First-principles data

formula & symmetry & case & method & remark & result \\
\hline
Cr1 Ge1 Zr1 & P$\bar{6}$2m & - & PBEsol & - & volume 16.0 Å³/atom \\
Ni1 O4 Zn3 & Cmmm & - & r2SCANh & not the ground state & largest spin moment on one atom 1.717 μB \\
PbO (plumbous oxide) & P2$_1$2$_1$2$_1$ & (010) slab, 8.2-Å-thick slab & GAM & - & ionization energy 4.30 eV \\
SrAl$_2$S$_4$ (strontium thioaluminate) & I422 & - & HSE06 & - & bulk modulus 37 GPa \\
WMoSe2Te2 & Cm & sheet, 1 layer & rVV10 & - & electron affinity 3.98 eV \\
Ag2 In4 La1 Pd1 & R$\bar{3}$m & (10$\bar{1}$0) slab, 5.4-Å-thick slab & r2SCAN+SOC & doubtful: it includes the strain energy of another functional's geometry & surface energy 0.77 J/m2 \\
Mg4 Mn1 Pd5 & P4/mmm & (110) slab, 4.3-Å-thick slab & HSE12s & not the ground state & theoretical band gap 0.00 eV \\
Hf1 Pt2 Se8 Sn1 & P2/m & Rh-for-Pt substitution (site 2 of 2), substituted fraction x = 1/4 & vdW-DF2 & doubtful: it includes the strain energy of another functional's geometry & substitution energy -0.07 eV \\
Cu1 Ni3 & P4/mmm & (110) slab, 7.0-Å-thick slab & r2SCAN & - & mean distance to the nearest neighbour 2.414 Å; distance between the film's outermost nuclei 5.295 Å; shortest distance between two atoms 2.379 Å \\
rock-salt indium monophosphide & - & Te-for-In substitution, substituted fraction x = 1/27 & HSE06 & doubtful: it includes the strain energy of another functional's geometry & substitution energy 0.55 eV \\
Hf1 O6 Si1 Sn2 & R3 & 2D sheet, N = 2 layers & HSEsol & doubtful & ionization energy 5.36 eV \\
Ba1 Sn2 Te3 & P$\bar{1}$ & - & PBEsol & - & energy of formation -0.73 eV/atom \\